First-principles data

Calculations on the point defect Br(Te) in SnSiTe [P4/nmm] (1-in-8 replacement) with PET-OMat-S (machine-learned potential) (remark: doubtful: it includes the strain energy of another functional's geometry) yield a substitutional energy of -1.0 eV.
With MACE-MPA-0 (machine-learned potential), we obtain for a (010)-oriented surface of ordered Ge0.5Si0.5O2 [P21/c] (d_slab = 4.4 Å) an E_surf of 0.9 J m-2.
With AM05, we obtain for Si substituting for Ga in zinc-blende GaN [F-43m] (1 in 16) (remark: doubtful: it includes the strain energy of another functional's geometry) a substitutional energy of 0.0 eV.
With r2SCAN, we obtain for the neutral point defect Va(C) in Hf4CN2 [I4/mmm] (35-atom host supercell) a DOS within ~0.4 eV of EF of 0.443 states/eV per atom.
Calculations on a (10-10)-oriented surface of CdS [P63/mmc] (d_slab = 9.9 Å) with SevenNet-l3i5 (machine-learned potential) yield an E_surf of 0.4 J m-2.
Calculations on the point defect As(Se) in BaMgSe2 [R-3m] (1-in-14 replacement) with PBE yield a substitutional energy of 2.5 eV.
Calculations on the point defect Sb(Ge) (site 1 of 7) in ordered Sn0.25Ge1.75C [Cm] (1-in-21 replacement) with r2SCAN+D3(BJ) yield a DOS within ~0.4 eV of EF of 0.090 states/eV per atom.
With r2SCAN, we obtain for a neutral H interstitial in TiRu2NbO8 [Cmmm] (24-atom cell) a max. displacement of host atoms of 0.296 Å.